DFT results

ordered Al0.25In0.25Ga0.5Sb0.75As0.25 in Cm, no. 8 was studied in DFT (PBEsol) (remark: without LO-TO splitting), where its highest phonon wavenumber at q = 0 (without LO–TO splitting) equals 334 cm⁻¹.
Ti4Ga2CN in P-3m1 was studied in r2SCAN meta-GGA, where its phonon contribution to the basal-plane electrical resistivity at room temperature equals 28.17 uOhm cm, its ρph(300 K) along c equals 48.16 uOhm cm, its dimensionless electron–phonon coupling λel-ph equals 0.596 and its electronic MFP λe (T = 300 K) equals 7.331 nm.